{"compound": "ordered Cd₀.₅Zn₀.₂₅Hg₀.₂₅Te", "space_group": "Cm, no. 8", "method": "WC", "mean electron mass [electron masses]": 0.03}
{"compound": "ordered Ge₀.₅Si₂.₅N₄", "space_group": "I4̄, no. 82", "system": "Ga_Si (site 1 of 2), 1 in 10", "method": "GGA-PBEsol", "lattice constant a [Å]": 6.522, "lattice constant c [Å]": 6.633, "mean distance from the doped site to its 4 nearest neighbours [Å]": 1.922, "change in volume per atom [%]": 2.008}
{"compound": "ordered PtGe₀.₅Si₀.₅(010) slab", "space_group": "P2₁/m, no. 11", "system": "3.7 Å film", "method": "GGA-PBE", "density of states within about 0.2 eV of the Fermi level [states/eV per atom]": 0.608}
{"compound": "NiPt₅Si₃(010) slab", "space_group": "Amm2, no. 38", "system": "22.5 Å film", "method": "GGA-PBE", "density of states within about 0.2 eV of the Fermi level [states/eV per atom]": 0.238}
{"compound": "Mo₂SnTe₈W", "space_group": "Pm, no. 6", "system": "P_Te (site 8 of 8), 1 in 16", "method": "r2SCAN+D3(BJ)", "density of states within about 0.4 eV of the Fermi level [states/eV per atom]": 0.425}
{"compound": "AlAsBSb(112̄0) slab", "space_group": "P3m1, no. 156", "system": "3.8 Å film", "method": "GGA-PBEsol", "mean distance to the nearest neighbour [Å]": 2.157, "distance between the film's outermost nuclei [Å]": 2.952, "shortest distance between two atoms [Å]": 1.967}
{"compound": "galena (PbS)", "space_group": "Fm-3m", "system": "(001) surface, 11.8 Å film", "method": "HSE06@PBE", "electron affinity [eV]": 3.0, "experiment": "PbS (Fm-3m): electron affinity = 4.6 eV (300 K)"}
{"compound": "RhRu(100) slab", "space_group": "C2, no. 5", "system": "12.6 Å film", "method": "r2SCAN meta-GGA", "density of states within about 0.2 eV of the Fermi level [states/eV per atom]": 1.081}